First-principles data

An In atom (neighbours O at 2.05, 2.08, 2.14, 2.17 and 2.19 Å; nearest metal In at 3.36 Å; 5.17 Å from the defect) at an O vacancy (charge +1; the missing O was bonded to 1 In, 1 Ga and 2 Zn; nearest metals Ga at 1.8 Å, In at 2.0 Å, Zn at 2.6 Å, Zn at 2.8 Å and Zn at 2.9 Å) in In-Ga-Zn oxide (amorphous, 3:1:2 metal atomic ratio) was studied in r2SCAN (remark: not checked against measurements; a learned potential made the glass; the structure isn't a minimum in HSE06; this method's Ga and In couplings were 30 to 70% too small in two measured radicals; the isotropic part lacks core polarization; this form is never the stable one in HSE06), where its ¹¹⁵In Fermi contact hyperfine coupling equals 61.4 MHz, its principal hyperfine parameter Aii of ¹¹⁵In (smallest in magnitude) equals 58.5 MHz, its ¹¹⁵In HFCC (intermediate-magnitude principal component) equals 59.1 MHz and its A_max(¹¹⁵In) (hyperfine principal value of largest magnitude) equals 66.5 MHz. Within r2SCAN, an In atom (neighbours O at 2.06, 2.09, 2.15, 2.15 and 2.20 Å; nearest metal Zn at 2.97 Å; 5.11 Å from the defect) at an O vacancy holding one H (charge 0; as H on metal; the missing O was bonded to 1 In, 2 Ga and 1 Zn; nearest metals Ga at 1.7 Å, Ga at 1.9 Å, Zn at 1.9 Å, In at 2.6 Å and Ga at 3.2 Å) in In-Ga-Zn oxide (amorphous, 1:3:6 metal atomic ratio) (remark: not checked against measurements; a learned potential made the glass; this method's Ga and In couplings were 30 to 70% too small in two measured radicals; the isotropic part lacks core polarization; this form is never the stable one in HSE06) is found to have a ¹¹⁵In Fermi contact hyperfine coupling of 86.1 MHz, a principal hyperfine parameter Aii of ¹¹⁵In (smallest in magnitude) of 83.0 MHz, a ¹¹⁵In HFCC (intermediate-magnitude principal component) of 83.6 MHz and an A_max(¹¹⁵In) (hyperfine principal value of largest magnitude) of 91.6 MHz. An In atom (neighbours O at 2.10, 2.11, 2.11, 2.15 and 2.23 Å; nearest metal Zn at 3.03 Å; 5.03 Å from the defect) at an O vacancy (charge +1; the missing O was bonded to 3 In and 1 Ga; nearest metals In at 1.8 Å, Ga at 2.0 Å, In at 2.5 Å, In at 2.6 Å and Zn at 3.2 Å) in underdense amorphous InGaZnO4 of density 5.53 g/cm³ was studied in HSE06 on r2SCAN geometries (remark: not checked against measurements; a learned potential made the glass; this method's Ga and In couplings were 30 to 70% too small in two measured radicals; the isotropic part lacks core polarization; this form is never the stable one in HSE06), where its ¹¹⁵In Fermi contact hyperfine coupling equals 136 MHz, its principal hyperfine parameter Aii of ¹¹⁵In (smallest in magnitude) equals 133 MHz, its ¹¹⁵In HFCC (intermediate-magnitude principal component) equals 133 MHz and its A_max(¹¹⁵In) (hyperfine principal value of largest magnitude) equals 143 MHz. Within r2SCAN, an In atom (neighbours O at 2.10, 2.13, 2.19, 2.27 and 2.45 Å; H at 1.99 Å; nearest metal Ga at 3.00 Å; 1.99 Å from the defect) at an O vacancy holding one H (charge 0; as H on metal; the missing O was bonded to 1 In and 2 Ga; nearest metals Ga at 1.6 Å, Ga at 1.9 Å, In at 2.5 Å, Zn at 3.3 Å and In at 3.5 Å) in In-Ga-Zn oxide (amorphous, 1:3:2 metal atomic ratio) (remark: not checked against measurements; a learned potential made the glass; it may ionize in a larger cell; this method's Ga and In couplings were 30 to 70% too small in two measured radicals; the isotropic part lacks core polarization; this form is never the stable one in HSE06) is found to have a ¹¹⁵In Fermi contact hyperfine coupling of 776 MHz, a principal hyperfine parameter Aii of ¹¹⁵In (smallest in magnitude) of 742 MHz, a ¹¹⁵In HFCC (intermediate-magnitude principal component) of 742 MHz and an A_max(¹¹⁵In) (hyperfine principal value of largest magnitude) of 844 MHz. An In atom (neighbours O at 2.16, 2.29, 2.32, 2.39 and 2.52 Å; nearest metal Ga at 3.06 Å; 2.62 Å from the defect) with the most spin in its sphere at an O vacancy (charge +1; the missing O was bonded to 1 In, 1 Ga and 1 Zn; nearest metals Ga at 1.9 Å, Zn at 2.0 Å, In at 2.6 Å, In at 3.1 Å and Ga at 3.4 Å) in In-Ga-Zn oxide (amorphous, 1:2:1 metal atomic ratio) was studied in HSE06 on r2SCAN geometries (remark: not checked against measurements; a learned potential made the glass; this method's Ga and In couplings were 30 to 70% too small in two measured radicals; the isotropic part lacks core polarization; this form is never the stable one in HSE06), where its ¹¹⁵In Fermi contact hyperfine coupling equals 7539 MHz, its principal hyperfine parameter Aii of ¹¹⁵In (smallest in magnitude) equals 7472 MHz, its ¹¹⁵In HFCC (intermediate-magnitude principal component) equals 7473 MHz and its A_max(¹¹⁵In) (hyperfine principal value of largest magnitude) equals 7673 MHz. Within LAK on r2SCAN geometries, an In atom (neighbours O at 2.16, 2.18, 2.25, 2.26 and 2.29 Å; nearest metal Ga at 3.03 Å; 1.85 Å from the defect) with the most spin in its sphere at an O vacancy (charge +1; the missing O was bonded to 2 In and 1 Ga; nearest metals In at 1.9 Å, In at 2.0 Å, Ga at 2.8 Å, In at 3.2 Å and In at 4.0 Å) in In-Ga-Zn oxide (amorphous, 4:1:1 metal atomic ratio) (remark: not checked against measurements; a learned potential made the glass; it may ionize in a larger cell; the isotropic part lacks core polarization; this form is never the stable one in HSE06) is found to have a ¹¹⁵In Fermi contact hyperfine coupling of 2258 MHz, a principal hyperfine parameter Aii of ¹¹⁵In (smallest in magnitude) of 2198 MHz, a ¹¹⁵In HFCC (intermediate-magnitude principal component) of 2204 MHz and an A_max(¹¹⁵In) (hyperfine principal value of largest magnitude) of 2371 MHz. An In atom (neighbours O at 2.09, 2.12, 2.16, 2.22 and 2.58 Å; nearest metal Zn at 3.00 Å; 2.09 Å from the defect) with the most spin in its sphere at an O vacancy (charge +1; the missing O was bonded to 3 In and 1 Zn; nearest metals Zn at 1.8 Å, In at 2.1 Å, In at 2.1 Å, In at 2.9 Å and In at 3.1 Å) in non-crystalline In-Zn oxide of metal composition In:Zn = 1:1 was studied in HSE06 on r2SCAN geometries (remark: not checked against measurements; a learned potential made the glass; it may ionize in a larger cell; this method's Ga and In couplings were 30 to 70% too small in two measured radicals; the isotropic part lacks core polarization; this form is never the stable one in HSE06), where its ¹¹⁵In Fermi contact hyperfine coupling equals 1671 MHz, its principal hyperfine parameter Aii of ¹¹⁵In (smallest in magnitude) equals 1616 MHz, its ¹¹⁵In HFCC (intermediate-magnitude principal component) equals 1621 MHz and its A_max(¹¹⁵In) (hyperfine principal value of largest magnitude) equals 1777 MHz. An In atom (neighbours O at 2.07, 2.12, 2.16, 2.26 and 2.40 Å; nearest metal Ga at 2.85 Å; 2.25 Å from the defect) at an O vacancy (charge +1; the missing O was bonded to 1 In and 2 Ga; nearest metals Ga at 1.8 Å, In at 2.3 Å, Ga at 3.0 Å, Zn at 3.1 Å and Ga at 3.4 Å) in In-Ga-Zn oxide (amorphous, 1:1:2 metal atomic ratio) was studied in HSE06 on r2SCAN geometries (remark: not checked against measurements; a learned potential made the glass; it may ionize in a larger cell; this method's Ga and In couplings were 30 to 70% too small in two measured radicals; the isotropic part lacks core polarization; this form is never the stable one in HSE06), where its ¹¹⁵In Fermi contact hyperfine coupling equals 1199 MHz, its principal hyperfine parameter Aii of ¹¹⁵In (smallest in magnitude) equals 1160 MHz, its ¹¹⁵In HFCC (intermediate-magnitude principal component) equals 1163 MHz and its A_max(¹¹⁵In) (hyperfine principal value of largest magnitude) equals 1273 MHz. Within HSE06 on r2SCAN geometries, an In atom (neighbours O at 2.08, 2.08, 2.10, 2.10 and 2.19 Å; nearest metal Ga at 2.93 Å; 4.74 Å from the defect) at an O vacancy (charge +1; the missing O was bonded to 1 In and 2 Ga; nearest metals Ga at 1.7 Å, In at 1.9 Å, Ga at 2.6 Å, Ga at 3.3 Å and In at 3.4 Å) in non-crystalline In-Ga oxide of metal composition In:Ga = 1:1 (remark: not checked against measurements; a learned potential made the glass; this method's Ga and In couplings were 30 to 70% too small in two measured radicals; the isotropic part lacks core polarization; this form is never the stable one in HSE06) is found to have a ¹¹⁵In Fermi contact hyperfine coupling of 42.3 MHz, a principal hyperfine parameter Aii of ¹¹⁵In (smallest in magnitude) of 39.6 MHz, a ¹¹⁵In HFCC (intermediate-magnitude principal component) of 39.9 MHz and an A_max(¹¹⁵In) (hyperfine principal value of largest magnitude) of 47.3 MHz. Within HSE06 on r2SCAN geometries, an In atom (neighbours O at 2.10, 2.12, 2.15, 2.18 and 2.22 Å; nearest metal In at 3.20 Å; 3.93 Å from the defect) at an O vacancy (charge +1; the missing O was bonded to 3 In; nearest metals In at 2.1 Å, In at 2.5 Å, In at 2.6 Å, In at 3.1 Å and In at 3.3 Å) in non-crystalline In-Zn oxide of metal composition In:Zn = 5:1 (remark: not checked against measurements; a learned potential made the glass; it may ionize in a larger cell; this method's Ga and In couplings were 30 to 70% too small in two measured radicals; the isotropic part lacks core polarization; this form is never the stable one in HSE06) is found to have a ¹¹⁵In Fermi contact hyperfine coupling of 136 MHz, a principal hyperfine parameter Aii of ¹¹⁵In (smallest in magnitude) of 135 MHz, a ¹¹⁵In HFCC (intermediate-magnitude principal component) of 135 MHz and an A_max(¹¹⁵In) (hyperfine principal value of largest magnitude) of 138 MHz. Within LAK on r2SCAN geometries, an In atom (neighbours O at 2.05, 2.07, 2.08 and 2.30 Å; nearest metal Zn at 2.86 Å; 2.09 Å from the defect) at an O vacancy (charge +1; the missing O was bonded to 2 In and 1 Zn; nearest metals Zn at 1.7 Å, In at 2.1 Å, In at 2.1 Å, Zn at 2.9 Å and Zn at 3.2 Å) in amorphous In-Zn oxide (In:Zn = 1:2) (remark: not checked against measurements; a learned potential made the glass; the isotropic part lacks core polarization; this form is never the stable one in HSE06) is found to have a ¹¹⁵In Fermi contact hyperfine coupling of 613 MHz, a principal hyperfine parameter Aii of ¹¹⁵In (smallest in magnitude) of 563 MHz, a ¹¹⁵In HFCC (intermediate-magnitude principal component) of 564 MHz and an A_max(¹¹⁵In) (hyperfine principal value of largest magnitude) of 711 MHz. An In atom (neighbours O at 2.06, 2.19, 2.21 and 2.28 Å; nearest metal Zn at 2.79 Å; 1.96 Å from the defect) with the most spin in its sphere at an O vacancy (charge +1; the missing O was bonded to 2 In and 2 Zn; nearest metals In at 2.0 Å, Zn at 2.1 Å, In at 2.5 Å, Zn at 2.6 Å and Zn at 3.4 Å) in non-crystalline In-Zn oxide of metal composition In:Zn = 1:5 was studied in r2SCAN (remark: not checked against measurements; a learned potential made the glass; it may ionize in a larger cell; this method's Ga and In couplings were 30 to 70% too small in two measured radicals; the isotropic part lacks core polarization; this form is never the stable one in HSE06), where its ¹¹⁵In Fermi contact hyperfine coupling equals 3814 MHz, its principal hyperfine parameter Aii of ¹¹⁵In (smallest in magnitude) equals 3739 MHz, its ¹¹⁵In HFCC (intermediate-magnitude principal component) equals 3744 MHz and its A_max(¹¹⁵In) (hyperfine principal value of largest magnitude) equals 3960 MHz.